Computed values

Formula, System, Functional, Remark, Result
bare Ru(0001), "reaction Ru(EtCp)2 → C14H17Ru* + H* (by C-H scission; Ru(EtCp)2 = bis(ethylcyclopentadienyl)ruthenium) at a full inhibitor layer of phenylphosphonic acid (bound by PhPO3H2 → PC6H6O3* + ½ H2; 1.9 per nm²), 1.57 nm² cell", r2SCAN+rVV10, not checked against measurements, "E_TS relative to the separated reactants 0.92 eV; transition-state energy relative to the adsorbed state 2.17 eV; inhibitor-induced shift in transition-state energy (inhibited minus uninhibited surface, each at its best site) 3.21 eV; ΔE, separated reactants → adsorbed products 0.59 eV"
amorphous HfO₂ film surface with an areal OH density of 6.7/nm², "reaction [C4H9S]* + ZnEt2 → Et* + [C4H9S]ZnEt (ZnEt2 = diethylzinc) at a full inhibitor layer of butanethiol (bound by BuSH + OH* → C4H9S* + H2O; 3.3 per nm²), less one molecule per cell,, 1.19 nm² cell", optB88-vdW//r2SCAN+rVV10, not checked against measurements; one patch of a glass that a learned potential made, "E_TS relative to the separated reactants 0.24 eV; transition-state energy relative to the adsorbed state 1.03 eV; ΔE, separated reactants → adsorbed products 0.16 eV; reaction energy from the separated reactants to the separated products 1.93 eV"
bare (110) face of tungsten, "reaction HfCl4 → HfCl3* + Cl* at a full inhibitor layer of 1,2-ethanedithiol (bound by ethanedithiol → C2H5S2* + ½ H2; 3.4 per nm²), less one molecule per cell,, 1.48 nm² cell", r2SCAN+rVV10, not checked against measurements; an unconfirmed saddle, "E_TS relative to the separated reactants -2.27 eV; transition-state energy relative to the adsorbed state 0.37 eV; inhibitor-induced shift in transition-state energy (inhibited minus uninhibited surface, each at its best site) 0.75 eV"
amorphous SiO2 with 4.1 OH per nm², "reaction OH* + Si(OH)(OtBu)3 → C12H27O4Si* + H2O (Si(OH)(OtBu)3 = tris(tert-butoxy)(hydroxy)silane) at a full inhibitor layer of (dimethylamino)trimethylsilane (bound by SiMe3(NMe2) + H* → SiC3H9* + C2H7N; 2.8 per nm²), less one molecule per cell,, 1.45 nm² cell", r2SCAN+rVV10, not checked against measurements; one patch of a glass that a learned potential made; the slab has a lower form, "E_TS relative to the separated reactants 0.62 eV; transition-state energy relative to the adsorbed state 1.55 eV; inhibitor-induced shift in transition-state energy (inhibited minus uninhibited surface, each at its best site) 0.68 eV; ΔE, separated reactants → adsorbed products -0.01 eV; reaction energy from the separated reactants to the separated products 0.35 eV"
bare TiN(100), "reaction RuCpEt(CO)2 → Ru(C5H5)(CO)2* + Et* (RuCpEt(CO)2 = dicarbonyl(cyclopentadienyl)(ethyl)ruthenium) at a full inhibitor layer of acetic acid (bound by AcOH → C2H3O2* + ½ H2; 5.6 per nm²), less one molecule per cell,, 1.78 nm² cell", rev-vdW-DF2//r2SCAN+rVV10, not checked against measurements, "E_TS relative to the separated reactants 0.78 eV; transition-state energy relative to the adsorbed state 1.82 eV; inhibitor-induced shift in transition-state energy (inhibited minus uninhibited surface, each at its best site) 0.84 eV; ΔE, separated reactants → adsorbed products 0.02 eV"
bare (111) face of copper, "reaction Rh(acac)3 → Rh(acac)2* + acac* (Rh(acac)3 = tris(acetylacetonato)rhodium), 1.48 nm² cell", r2SCAN+rVV10, this method missed its lab check on barriers, E_TS relative to the separated reactants -0.30 eV